Calculated properties

- rock-salt ZnO co-doped with 25 at.% Na and 25 at.% In (cation basis), no applied stress, one SQS realization with cell contents Zn<sub>24</sub>Na<sub>12</sub>In<sub>12</sub>O<sub>48</sub>: PBEsol (remark: not checked against measurements) unit-cell dimension a 4.456 Å
- layered hexagonal (held flat) AlN with Mg on 16.7% of the cation sites and Hf on 16.7% of the cation sites, clamped to the wurtzite phase's (0001) plane at +2% biaxial strain, one quasi-random Al32Mg8Hf8N48 cell: r2SCAN+rVV10 (remark: not checked against measurements) unit-cell dimension a 3.301 Å, cell parameter c 4.415 Å